Calculated properties

crystal & case & functional & result \\
\hline
gaseous Nb(NEt2)2⁺ & triplet, rearranged, cation of: bis(diethylamido)niobium & ωB97X-D3(BJ) & shortest Nb-N distance 1.903 Å \\
gaseous Nb(NtBu)(NEtMe)3 & - & PBE0-D3(BJ) & shortest Nb-N distance (centre to ligand) 1.756 Å; longest Nb-N distance (centre to ligand) 2.000 Å; intrinsic atomic orbital charge on the central Nb 1.35 e; Bader charge on the central Nb 2.40 e \\